DFT results

When Ti4NbGe3 (0001) (P-31m) is calculated with r²SCAN, the work function is 3.31 eV.

We ran r²SCAN on CaRh2O4 (Pnma) and found that its theoretical density is 6.79 g/cm³, its energy relative to the most stable decomposition products is -45 meV/atom and its cohesive energy of the solid is 5.14 eV/atom.